{"compound": "rhombohedral In5Ga2Sb3As4", "space_group": "#160", "method": "HSE06", "calculated band gap [eV]": 0.00}
{"compound": "trigonal Al3PSb2", "space_group": "#156", "system": "at a pressure of 3 GPa", "method": "r2SCAN0", "calculated band gap [eV]": 2.00}
{"compound": "tetragonal MoAuAl", "space_group": "#107", "method": "WC", "calculated band gap [eV]": 0.00}
{"compound": "monoclinic C2F6S", "space_group": "#11", "system": "at a pressure of 2 GPa", "method": "rVV10", "calculated band gap [eV]": 4.01}
{"compound": "Mg3Zn2Se5", "space_group": "I-4m2", "system": "+3% uniaxial strain along [110]", "method": "PBEsol", "calculated band gap [eV]": 1.77}
{"compound": "monoclinic Na2LiO3", "space_group": "#8", "method": "HISS", "calculated band gap [eV]": 4.64}
{"compound": "rhombohedral KTaF6", "space_group": "#148", "system": "constrained to the TlTaF6 lattice", "method": "LDA", "calculated band gap [eV]": 6.60}
{"compound": "orthorhombic CdGePAs", "space_group": "#24", "method": "LC-ωPBE", "calculated band gap [eV]": 5.50}